PBEsol predicts that MoWZr (Imma) has a density of states within about 0.2 eV of the Fermi level of 0.502 states/eV per atom.

LDA gives CMoSiTa (R3m) (+1.6% biaxial strain in the (0001) plane, other dimensions held) a density of states within about 0.2 eV of the Fermi level of 0.823 states/eV per atom and a mean Fermi velocity of 3.595 10⁵ m/s.

PBEsol gives LiAg2Tl (I4/mmm) (on the lattice of LiPd2Tl) a density of states within about 0.2 eV of the Fermi level of 0.269 states/eV per atom and a mean Fermi velocity of 12.38 10⁵ m/s.

PBEsol predicts that AgBiLi₂ (F-43m) (+1.5% uniaxial strain along [001], other dimensions held) has a density of states within about 0.2 eV of the Fermi level of 0.070 states/eV per atom, an energy relative to the unstrained cell of 0.452 meV/atom and a uniaxial stress, positive in tension of 0.744 GPa.

LDA gives AlBiZn₆ (R-3m) a density of states within about 0.2 eV of the Fermi level of 0.359 states/eV per atom.

PBEsol predicts that PbSb₂Si (P3m1) has a density of states within about 0.2 eV of the Fermi level of 0.247 states/eV per atom and a mean Fermi velocity of 7.800 10⁵ m/s.

WC predicts that Rh₃Si₂ (P-3m1) (+2% biaxial strain in the (0001) plane, other dimensions held) has a density of states within about 0.2 eV of the Fermi level of 0.255 states/eV per atom.

PBEsol gives L10 IrV a density of states within about 0.2 eV of the Fermi level of 1.076 states/eV per atom and a mean Fermi velocity of 4.496 10⁵ m/s.

WC+SOC gives C16 NiZr₂ a density of states within about 0.2 eV of the Fermi level of 1.102 states/eV per atom.

r2SCAN predicts that IrCuAl2 (P4/mmm) (-2% biaxial strain in the (100) plane) has a density of states within about 0.2 eV of the Fermi level of 0.288 states/eV per atom.

PBEsol predicts that Ba2ZrMnO6 (P4/mmm) (remark: doubtful) has a density of states within about 0.2 eV of the Fermi level of 0.268 states/eV per atom and a spin polarisation near the Fermi level of 85.59 %.

LDA gives platinum a density of states within about 0.2 eV of the Fermi level of 1.777 states/eV per atom and a mean Fermi velocity of 4.413 10⁵ m/s.